We ran DFT-PBEsol on As2Ba2O7 (Imma, No. 74) and found that its V/N is 13.1 Å³/atom.
When GaInSTe (P-3m1, No. 164) is calculated with rVV10, the V/N is 29.3 Å³/atom.
When ClPo (C2/m, No. 12) (+2.25% (001) biaxial strain) is calculated with rVV10, the lowest optical phonon frequency at Γ (imaginary shown as negative) is 30.43 1/cm.
We ran HSE06+D3 on Ga3InSeTe3 (P3m1, No. 156) (-1.5% (0001) biaxial strain) and found that its calculated Eg^dir is 1.624 eV, its total energy per atom referenced to zero strain is 4.302 meV/atom and its average of the two in-plane principal stresses (tension taken as positive) is -1.421 GPa.
We ran OFR2 on AgS2Y (I41/amd, No. 141) and found that its electron effective mass m* is 0.27 m_e.
We ran DFT (LDA) on CuPt2W (P4/mmm, No. 123) (+1.5% (100) biaxial strain) (remark: without LO-TO splitting) and found that its highest optical phonon frequency at Γ is 217 1/cm.
We ran MS2 on GaIn5P4Sb2 (C222, No. 21) (+0.5% uniaxial strain parallel to [010]) and found that its calculated energy band gap is 0.27 eV.
When S3Se4Sn8Te (R3m, No. 160) is calculated with PET-MAD-S 1.6 (machine-learned potential), the lowest optical phonon frequency at Γ (imaginary shown as negative) is 20.24 1/cm.
We ran HSE06+D3 on Br3H3S3Ti2Zr (Cm, No. 8) and found that its V/N is 16.4 Å³/atom.
We ran DFT-PBEsol on Mg5ZnS2Te4 (P3m1) and found that its bulk modulus is 43 GPa.
When Mg3N3Ta (Cmcm, No. 63) (+1% (100) biaxial strain) is calculated with MACE-MPA-0 (machine-learned potential), the V/N is 13.2 Å³/atom.
We ran DFT (r2SCAN) on NbS4Sc (C2/m, No. 12) and found that its V/N is 24.7 Å³/atom.
We ran BEEF-vdW on Cd2HgMgTe4 (Pm, No. 6) and found that its V/N is 36.9 Å³/atom.
When H6LaNaRu (F-43m, No. 216) is calculated with PET-OMAD-S (machine-learned potential), the vL (polycrystal) is 4.384 km s⁻¹, the polycrystalline transverse sound velocity is 2.361 km s⁻¹ and the Debye temperature from elastic constants is 357.3 K.
When Ba3Ca (Pm-3m, No. 221) is calculated with DFT-PBEsol, the density of states N(E) averaged over approximately EF ± 0.2 eV is 1.947 states/eV per atom, the average electron speed at the Fermi level is 2.057 10⁵ m/s, the free-carrier plasma energy averaged over all directions is 2.665 eV and the orientationally averaged ρλ figure of merit is 15.80 10⁻¹⁶ Ω m².
We ran DFT-PBEsol on AuF6K (R-3m, No. 166) and found that its lowest optical phonon frequency at Γ (imaginary shown as negative) is -36.21 1/cm, its average ε∞ is 2.457 and its orientationally averaged refractive index in the long-wavelength limit is 1.567.
When Ga2O4Sr (P21/m, No. 11) is calculated with DFT-PBEsol, the Debye temperature from elastic constants is 490.1 K.
We ran EAM (force field) on Ag2Au (I4/mmm, No. 139) (+3% (001) biaxial strain, out-of-plane dimension fixed) and found that its total energy per atom referenced to zero strain is 20.35 meV/atom and its average of the two in-plane principal stresses (tension taken as positive) is 5.886 GPa.
When AgAlCuPt (P42/mmc, No. 131) is calculated with DFT-PBEsol, the density of states N(E) averaged over approximately EF ± 0.2 eV is 0.395 states/eV per atom, the G_VRH is 45.22 GPa, the E_Hill is 124.7 GPa, the elastic stiffness coefficient c11 is 227.2 GPa, the elastic stiffness coefficient c12 is 120.0 GPa and the elastic stiffness coefficient c13 is 164.0 GPa.
We ran BLYP on HfOsP (P-62m, No. 189) (with the lattice vectors of TiOsP) and found that its density of states N(E) averaged over approximately EF ± 0.2 eV is 0.558 states/eV per atom.
When defect chalcopyrite Al2Se4Zn is calculated with DFT-PBEsol, the a is 5.519 Å, the lattice parameter c is 10.83 Å, the ρ is 4.380 g/cm3, the mean nearest-neighbour (NN) spacing is 2.414 Å and the average bond length from Al to its 4 closest atoms is 2.407 Å. As measured, it has a = 5.503, c = 10.9 Å (defect chalcopyrite, 298 K) and a density of 4.37 g/cm³ (chalcopyrite type).
We ran DFT-PBEsol on La2MgO6Si (I4/m, No. 87) (-1.2% (001) biaxial strain) and found that its calculated energy band gap is 3.24 eV.
We ran r2SCAN+D3(BJ) on Hf2SSe5Sn (Cm, No. 8) (+3% uniaxial strain parallel to [010]) and found that its maximum first-shell bond length around hafnium is 2.736 Å and its average strain perpendicular to the loading direction is -0.724 %.
When B3InP2Sb2 (P3m1, No. 156) is calculated with DFT-PBEsol, the V/N is 17.8 Å³/atom.
We ran HLE17 on Cu2SnTe3 (Imm2, No. 44) (+3% (010) biaxial strain, out-of-plane dimension fixed) and found that its calculated energy band gap is 0.00 eV.
When PbAl2ZrO6 (P-3m1) is calculated with MACE-MPA-0 (machine-learned potential), the bulk modulus is 135 GPa.
We ran DFT-PBEsol on B2Ir2Sr (Fddd, No. 70) and found that its electron-phonon mass enhancement parameter λ is 0.201 and its electron mean free path λ (300 K) is 11.39 nm.
When AlAsGa5N5 (P3m1, No. 156) is calculated with DFT-PBEsol, the lowest optical phonon frequency at Γ (imaginary shown as negative) is 48.78 1/cm.
We ran LDA (VWN) on BiIr2SbTi2 (P-4m2, No. 115) (with the lattice vectors of Hf2Ir2BiSb) and found that its calculated Eg^dir is 0.693 eV.
We ran r2SCAN-L on HfIn2Zr3 (P-3m1, No. 164) and found that its E_f is -0.24 eV/atom.
We ran hybrid DFT (HSE06) on AuRbS (Cmcm, No. 63) and found that its calculated Eg^dir is 3.146 eV.
We ran DFT-PBEsol on Mo5W3 (P-4m2, No. 115) (with the lattice vectors of Ta3Mo5) and found that its ρ(300 K) is 7.6 μΩ·cm.